Ga$_{4}$NPAs$_{2}$ (space group Amm2, #38), substitutional tellurium impurity at the arsenic site, site fraction 1/8
functional: PET-MAD-S 1.6 (machine-learned potential)
substitution energy E$_{sub}$: 0.4 eV

wurtzite aluminium nitride, substitutional bismuth impurity at the aluminum site, site fraction 1/36
functional: DFT-HSE06
remark: doubtful: it includes the strain energy of another functional's geometry
substitution energy E$_{sub}$: 7.8 eV

pyrite-type platinum dinitride, substitutional ruthenium impurity at the platinum site, site fraction 1/8
functional: DFT-PBEsol
remark: doubtful
substitution energy E$_{sub}$: 1.0 eV

SnGeSi$_{6}$ (space group P3m1, #156), substitutional aluminum impurity at the germanium site, site fraction 1/4
functional: DFT-PBEsol
substitution energy E$_{sub}$: 0.5 eV

Sn$_{2}$Ge$_{3}$Si$_{7}$ (space group Pm, #6), substitutional gallium impurity at the germanium site (site 2 of 3), site fraction 1/6
functional: BEEF-vdW
remark: doubtful: it includes the strain energy of another functional's geometry
substitution energy E$_{sub}$: 0.2 eV

MgHfZn$_{2}$ (space group Fm-3m, #225), substitutional gold impurity at the zinc site, site fraction 1/16
functional: DFT-PBEsol
substitution energy E$_{sub}$: -1.0 eV

NaInSe$_{2}$ (space group R-3m, #166), substitutional lead impurity at the indium site, site fraction 1/7
functional: DFT (LDA)
remark: doubtful: it includes the strain energy of another functional's geometry
substitution energy E$_{sub}$: 1.0 eV

gallium(II) selenide (GaSe) (space group P-6m2, #187), substitutional lead impurity at the selenium site (site 2 of 2), site fraction 1/16
functional: PET-OMat-S (machine-learned potential)
remark: doubtful: it includes the strain energy of another functional's geometry
substitution energy E$_{sub}$: 2.6 eV

In$_{4}$NPAs$_{2}$ (space group Pmm2, #25), substitutional germanium impurity at the phosphorus site, site fraction 1/4
functional: DFT-PBEsol
substitution energy E$_{sub}$: 1.2 eV

WMo$_{2}$Cr (space group P4mm, #99), substitutional tantalum impurity at the tungsten site, site fraction 1/8
functional: DFT-PBEsol
substitution energy E$_{sub}$: -0.5 eV

Mg$_{3}$Nb$_{6}$O$_{11}$ (space group P-3m1, #164), substitutional phosphorus impurity at the oxygen site (next to 1 Mg and 3 Nb), site fraction 1/22
functional: r2SCAN+D3(BJ)-ATM
substitution energy E$_{sub}$: 5.7 eV

La$_{2}$Cu$_{2}$P$_{3}$ (space group P-1, #2), substitutional sulfur impurity at the phosphorus site (8-fold site), site fraction 1/12
functional: DFT (LDA)
remark: doubtful: it includes the strain energy of another functional's geometry
substitution energy E$_{sub}$: -0.6 eV

Ta$_{2}$Se (space group P4/nmm, #129), substitutional iron impurity at the tantalum site (14-fold site), site fraction 1/16
functional: PET-OMat-S (machine-learned potential)
remark: doubtful: it includes the strain energy of another functional's geometry
substitution energy E$_{sub}$: 1.1 eV

V$_{2}$Sn$_{2}$S$_{5}$Se$_{3}$ (space group Pm, #6), substitutional arsenic impurity at the selenium site (site 2 of 3), site fraction 1/6
functional: PET-OMat-S (machine-learned potential)
remark: doubtful: it includes the strain energy of another functional's geometry
substitution energy E$_{sub}$: 0.9 eV

Sc$_{2}$HfIn (space group P4/mmm, #123), substitutional lutetium impurity at the scandium site, site fraction 1/16
functional: DFT-r2SCAN
substitution energy E$_{sub}$: 0.1 eV

Ca$_{4}$LaY$_{3}$Te$_{8}$ (space group R-3m, #166), substitutional bromine impurity at the tellurium site (next to 3 Ca, 1 La and 2 Y), site fraction 1/16
functional: PET-OMat-S (machine-learned potential)
substitution energy E$_{sub}$: 0.6 eV